Calculated properties

vdW-DF-cx run on trigonal Ba3Ta2CrO9 (P-3m1), +2% uniaxial strain along [0001] finished: average DOS within approximately ±0.4 eV of the Fermi level = 0.159 states/eV per atom, spin polarization near the Fermi level = -59.33 %, largest atomic spin magnetic moment = 2.259 μB